Computed values

r2SCAN+rVV10 + spin-orbit coupling run on Zn-for-Sn substitution in a freestanding 1T-phase SnS2 monolayer (remark: the same atoms are lower as another defect; one charge is never the lowest in HSE06 (negative U); an unsure charge correction; such values missed their lab check) finished: transition level above valence band (+2/+1) = 0.31 eV, transition level below conduction band (+2/+1) = 1.65 eV, transition level relative to the vacuum level (+2/+1) = -6.80 eV